DFT results

Formula  System  Functional  Remark  Relative electronic energy of the doublet state (quartet = 0) [eV]
gaseous TiCpF⁻  quartet, anion of: (cyclopentadienyl)fluorotitanium  B2GP-PLYP-D3(BJ)//ωB97X-D3(BJ)  the doublet is spin-contaminated, so the true gap may differ much; a ground state's spin is unsure  0.27
gaseous MoCl(CO)2  name: dicarbonylchloromolybdenum  r²SCAN-D4//ωB97X-D3(BJ)  a ground state's spin is unsure  0.04
gaseous Co(OAc)⁻  quartet, rearranged, anion of: (acetato)cobalt  PBE0-D3(BJ)//ωB97X-D3(BJ)  the doublet is spin-contaminated, so the true gap may differ much  0.55
gaseous MoSCl2⁻  quartet, anion of: dichlorosulfidomolybdenum  B2GP-PLYP-D3(BJ)//ωB97X-D3(BJ)  the doublet is spin-contaminated, so the true gap may differ much  0.35
gaseous MoCp(NH2)⁺  quartet, cation of: amido(cyclopentadienyl)molybdenum  PBE0-D3(BJ)//ωB97X-D3(BJ)  the doublet is spin-contaminated, so the true gap may differ much  0.48
gaseous CoCl2(PH3)  name: dichloro(phosphine)cobalt  PBE0-D3(BJ)//ωB97X-D3(BJ)  the doublet is spin-contaminated, so the true gap may differ much  0.60
gaseous VOCl⁻  quartet, anion of: chlorooxovanadium  B2GP-PLYP-D3(BJ)//ωB97X-D3(BJ)  the doublet is spin-contaminated, so the true gap may differ much  0.47
gaseous ReO(NH2)⁺  quartet, cation of: amidooxorhenium  PBE0-D3(BJ)//ωB97X-D3(BJ)  -  0.49
gaseous CoCp⁺  quartet, cation of: (cyclopentadienyl)cobalt  B2GP-PLYP-D3(BJ)//ωB97X-D3(BJ)  the doublet is spin-contaminated, so the true gap may differ much  0.59
gaseous Ru(CO)(N2)⁺  quartet, cation of: carbonyl(dinitrogen)ruthenium  B2GP-PLYP-D3(BJ)//ωB97X-D3(BJ)  -  0.28
gaseous MoCp(OH)⁺  quartet, cation of: (cyclopentadienyl)(hydroxo)molybdenum  B2GP-PLYP-D3(BJ)//ωB97X-D3(BJ)  the doublet is spin-contaminated, so the true gap may differ much  0.49
gaseous MoH2Cl2⁻  quartet, anion of: dichlorodihydridomolybdenum  r²SCAN-D4//ωB97X-D3(BJ)  the doublet is spin-contaminated, so the true gap may differ much  0.59